First-principles data

At the rev-vdW-DF2 level, the Si3H8 adsorbate on a C54-type TiSi2(111) slab with Si termination and 10.3 preadsorbed CH3 per nm² (cell cross-section 1.36 nm^2) (remark: the surface itself rearranges; it may split as it lands; the layer has a lower arrangement that the search missed; may include a further rebuilding of the surface) shows a longest Si-H bond length within the adsorbate of 1.50 Å and a Si-Si bond length within the adsorbate of 2.35 Å.